r²SCAN+rVV10+SOC predicts that an ordered PbS0.5Te0.5(11-20) slab (R3m) (film 8.5 angstroms in thickness) has an IP of 4.91 eV.
N12-SX predicts that the (010) surface of Si (P21/m) (5.8 Å film, hydrogen-capped) has an IP of 5.70 eV.